{"compound": "MoLaO3", "space_group": "Pnma", "method": "hybrid DFT (HSE06)", "computed minimum direct band gap [eV]": 2.58}
{"compound": "Ru2NdO5", "space_group": "Pnma", "method": "hybrid DFT (HSE06)", "remark": "4f levels left out", "computed minimum direct band gap [eV]": 1.74}